DFT results

Crystal & Space group & System & Functional & Result \\
\hline
InAl2GaBAs5 & Cm & +1% biaxial strain in the (001) plane & HSE06 & longest distance from Al to its first shell of neighbours 2.497 Å; strain normal to the (001) plane -0.790 % \\
GaAl$_{2}$P$_{3}$ & Imm2 & - & r2SCAN & longest distance from Al to its first shell of neighbours 2.368 Å \\
KHg2AlS4 & I222 & - & r2SCAN & longest distance from Al to its first shell of neighbours 2.271 Å \\
MgAgAl$_{4}$ & C2/m & ε$_{biax}$ = +2.4% in the (001) plane & r2SCAN & longest distance from Al to its first shell of neighbours 3.133 Å; strain normal to the (001) plane -2.993 % \\
In$_{2}$AlGaP$_{3}$As & Cm & ε$_{biax}$ = -1% in the (010) plane & r2SCAN & longest distance from Al to its first shell of neighbours 2.438 Å; strain normal to the (010) plane 0.658 % \\
Ag$_{2}$Al$_{2}$Se$_{3}$Te & C2 & ε$_{biax}$ = -3% in the (001) plane & r2SCAN & longest distance from Al to its first shell of neighbours 2.605 Å; strain normal to the (001) plane 3.330 % \\
CuAl$_{2}$Se$_{3}$I & Cm & under 4 GPa & r2SCAN & longest distance from Al to its first shell of neighbours 2.504 Å; change in volume -7.515 % \\
Ga2Al3P3As2 & Imm2 & at 1 GPa & r2SCAN & longest distance from Al to its first shell of neighbours 2.436 Å; change in volume -1.167 % \\
LaAlTe2 & Pm & -1.2% uniaxial strain along [001] & HSE06 & longest distance from Al to its first shell of neighbours 2.829 Å; mean transverse strain 0.304 % \\
Al$_{2}$NP & Pmc2$_{1}$ & under 8 GPa & r2SCAN & longest distance from Al to its first shell of neighbours 1.939 Å; change in volume -5.234 % \\
AlNbO4 & Pnc2 & - & HSE06 & longest distance from Al to its first shell of neighbours 1.999 Å \\
Zr$_{2}$Fe$_{2}$Al & Immm & uniaxial strain ε = +1.5% along [100] & r2SCAN & longest distance from Al to its first shell of neighbours 2.568 Å; mean transverse strain -0.516 % \\
Ga2AlInAs3Sb & Cm & +2% biaxial strain in the (100) plane & r2SCAN & longest distance from Al to its first shell of neighbours 2.632 Å; strain normal to the (100) plane -0.944 % \\
Al4SiGe3P4 & Cm & +1% biaxial strain in the (001) plane & r2SCAN & longest distance from Al to its first shell of neighbours 2.520 Å; strain normal to the (001) plane -0.529 % \\
Ga6AlAsSb6 & Imm2 & +1% uniaxial strain along [100] & HSE06 & longest distance from Al to its first shell of neighbours 2.670 Å; mean transverse strain -0.222 % \\
Y$_{6}$AlGaSe$_{4}$ & C2/m & ε$_{biax}$ = +1% in the (001) plane & r2SCAN & longest distance from Al to its first shell of neighbours 2.973 Å; strain normal to the (001) plane -0.932 % \\
Ag$_{2}$Cu$_{3}$Al$_{2}$ & C2/m & uniaxial strain ε = -1% along [001] & r2SCAN & longest distance from Al to its first shell of neighbours 2.987 Å; mean transverse strain 0.465 % \\
InAl$_{2}$PAs$_{2}$ & Imm2 & - & r2SCAN & longest distance from Al to its first shell of neighbours 2.464 Å \\
Al4As3Sb & Pmm2 & +0.5% biaxial strain in the (001) plane & r2SCAN & longest distance from Al to its first shell of neighbours 2.645 Å; strain normal to the (001) plane -0.478 % \\
Al$_{2}$Te$_{3}$ & Cc & under 1.5 GPa & r2SCAN & longest distance from Al to its first shell of neighbours 2.663 Å; change in volume -4.750 % \\
In2Al2NP3 & Amm2 & -3% biaxial strain in the (001) plane & r2SCAN & longest distance from Al to its first shell of neighbours 1.936 Å; strain normal to the (001) plane 3.407 % \\
Ti$_{5}$Al$_{2}$ & C2/m & under 6 GPa & r2SCAN & longest distance from Al to its first shell of neighbours 2.921 Å; change in volume -4.564 % \\
InAl3N4 & Amm2 & - & r2SCAN & longest distance from Al to its first shell of neighbours 1.976 Å \\
Ru$_{2}$CuAl$_{3}$ & Cmmm & under 2.5 GPa & r2SCAN & longest distance from Al to its first shell of neighbours 3.039 Å; change in volume -1.270 % \\
ordered Al$_{0.5}$Sc$_{0.5}$N & C2/m & ε$_{biax}$ = +1.5% in the (100) plane & r2SCAN & longest distance from Al to its first shell of neighbours 2.233 Å; strain normal to the (100) plane -0.501 % \\
monoclinic GaAlSc$_{6}$Si$_{4}$ & #12 & (001)-plane biaxial strain: -0.8% & r2SCAN & longest distance from Al to its first shell of neighbours 2.805 Å; strain normal to the (001) plane 0.202 % \\
Ga$_{2}$AlN$_{3}$ & Imm2 & ε$_{biax}$ = +2% in the (001) plane & r2SCAN & longest distance from Al to its first shell of neighbours 1.906 Å; strain normal to the (001) plane -2.222 % \\
RuAl2 & Fddd & +0.75% uniaxial strain along [010] & HSE06 & longest distance from Al to its first shell of neighbours 2.752 Å; mean transverse strain -0.122 % \\
Al$_{4}$GeO$_{8}$ & C2/m & uniaxial strain ε = -1% along [100] & r2SCAN & longest distance from Al to its first shell of neighbours 1.981 Å; mean transverse strain 0.250 % \\
NaAlSe2 & C2/c & -1.6% biaxial strain in the (001) plane & HSE06 & longest distance from Al to its first shell of neighbours 2.403 Å \\
La$_{2}$Fe$_{2}$Al$_{2}$C & C2/m & ε$_{biax}$ = +1.6% in the (001) plane & r2SCAN & longest distance from Al to its first shell of neighbours 2.412 Å; strain normal to the (001) plane -0.847 % \\
AlB$_{2}$PAs$_{2}$ & Imm2 & uniaxial strain ε = +1% along [010] & PBEsol & longest distance from Al to its first shell of neighbours 2.447 Å; mean transverse strain -0.204 % \\